Computed values

InGaZnO4 (amorphous), O atom (bonded to 3 In and 1 Zn; 2.89 Å from the defect) at interstitial H (charge +1; as a hydroxyl; nearest metals Zn at 2.3 Å, In at 2.5 Å, In at 2.6 Å, Ga at 2.8 Å and Zn at 3.0 Å) | r²SCAN (remark: such values missed their lab check; a learned potential made the glass) | oxygen-17 quadrupolar coupling C_Q: -1.75 MHz | quadrupolar asymmetry: 0.45